Computed values

dried a-SiO<sub>2</sub> with strained, exposed Si sites and 1.4 free OH/nm², MoO2Cl2 adsorbed on a full inhibitor layer of (dimethylamino)trimethylsilane (bound by SiMe3(NMe2) → SiC3H9* + C2H6N*; 0.7 per nm²), 1.45 nm² periodic slab model
functional: transition-state theory on r2SCAN+rVV10
remark: not checked against measurements; one patch of a glass that a learned potential made; the slab has a lower form; with estimated vibrations
Arrhenius activation energy of molecular desorption at 400 °C: 0.73 eV
base-10 logarithm of the Arrhenius A factor for non-dissociative desorption in s⁻¹ at 400 °C: 16.4
log10 of the rate constant for non-dissociative desorption in s⁻¹ at 250 °C: 9.4
log10 of the rate constant for non-dissociative desorption in s⁻¹ at 400 °C: 11.0
log10 of the rate constant for non-dissociative desorption in s⁻¹ at 550 °C: 12.0

bare W(110), (cyclopentadienyl)tris(dimethylamido)hafnium adsorbed on a full inhibitor layer of trimethoxy(propyl)silane (bound by Si(nPr)(OMe)3 → SiC5H13O2* + CH2O* + ½ H2; 2.0 per nm²), less one molecule per cell,, 1.48 nm² cell
functional: transition-state theory on optB88-vdW//r2SCAN+rVV10
remark: not checked against measurements; the reference layer relaxed to a lower form; with estimated vibrations
Arrhenius activation energy of molecular desorption at 250 °C: 1.74 eV
log10 of the rate constant for non-dissociative desorption in s⁻¹ at 150 °C: 3.3
log10 of the rate constant for non-dissociative desorption in s⁻¹ at 250 °C: 7.3
log10 of the rate constant for non-dissociative desorption in s⁻¹ at 350 °C: 9.9

amorphous Si<sub>3</sub>N<sub>4</sub> with surface densities of 4.3 NH<sub>2</sub> and 4.3 NH per nm², HfCl4 adsorbed on a full inhibitor layer of HCOOH (bound by HCOOH + NH2* → CHO2* + NH3; 4.3 per nm²), 1.16 nm² periodic slab model
functional: transition-state theory on rev-vdW-DF2//r2SCAN+rVV10
remark: not checked against measurements; one patch of a glass that a learned potential made; the slab has a lower form; with estimated vibrations
Arrhenius activation energy of molecular desorption at 250 °C: 1.38 eV
log10 of the rate constant for non-dissociative desorption in s⁻¹ at 150 °C: 0.7
log10 of the rate constant for non-dissociative desorption in s⁻¹ at 250 °C: 3.8
log10 of the rate constant for non-dissociative desorption in s⁻¹ at 350 °C: 5.9

pristine Ru(0001), HfCl4 adsorbed on a full inhibitor layer of (dimethylamino)trimethylsilane (bound by SiMe3(NMe2) → SiC5H14N* + ½ H2; 1.9 per nm²), less one molecule per cell,, 1.57 nm² periodic slab model
functional: transition-state theory on optB88-vdW//r2SCAN+rVV10
remark: not checked against measurements; with estimated vibrations
Arrhenius activation energy of molecular desorption at 250 °C: 2.66 eV
log10 of the rate constant for non-dissociative desorption in s⁻¹ at 150 °C: -14.1
log10 of the rate constant for non-dissociative desorption in s⁻¹ at 250 °C: -8.0
log10 of the rate constant for non-dissociative desorption in s⁻¹ at 350 °C: -3.9